[PBE+U] VCrCuO4 in Imma: maximum site-projected spin moment = 3.660 μB